Computed values

Al4BAs3Sb2 [Cm]; PBEsol; heat of formation: -0.15 eV/atom
InSnBi [I4mm]; RPA@r2SCAN (remark: doubtful: it includes the strain energy of another functional's geometry); heat of formation: 0.10 eV/atom
Co4PtCu [Pmm2, #25]; HSE06 (remark: doubtful); heat of formation: -0.20 eV/atom
Cu2TiTe3 [P21/m]; LDA (remark: doubtful: it includes the strain energy of another functional's geometry); heat of formation: -0.30 eV/atom
Ta2V2Cr7WMo4 [I-42m, #121]; r²SCAN; heat of formation: 0.16 eV/atom
MnRh2Cu6 [C2/m, #12]; r²SCAN; heat of formation: -0.06 eV/atom
TiFeNiZn [F-43m]; HSE06 (remark: doubtful: it includes the strain energy of another functional's geometry); heat of formation: -0.03 eV/atom
Ba2CdTe3 [Pnma]; r²SCAN; heat of formation: -1.59 eV/atom
GaAl3P2As2 [Cmm2, #35]; MS1; heat of formation: -0.61 eV/atom
La6Co2Pd [P-31m], P-31m order with 33% unlike pairs; PBEsol; heat of formation: -0.15 eV/atom
RhCu2Al4 [Cmmm]; BEEF-vdW; heat of formation: -0.46 eV/atom
In4NP2As [P3m1]; PBEsol+D3 (remark: doubtful: it includes the strain energy of another functional's geometry); heat of formation: -0.03 eV/atom
ZrTiFe2Ir2Si2 [P-4m2, #115]; LDA (remark: doubtful: it includes the strain energy of another functional's geometry); heat of formation: -0.69 eV/atom
Ta3W2Mo4 [P-3m1, #164]; HSE06; heat of formation: -0.15 eV/atom
W2Zr2Se3Te5 [P3m1]; MACE-MPA-0 (machine-learned potential) (remark: doubtful: it includes the strain energy of another functional's geometry); heat of formation: -0.59 eV/atom
Rh6Zn3Al2Ga [Cmmm, #65]; PBEsol; heat of formation: -0.73 eV/atom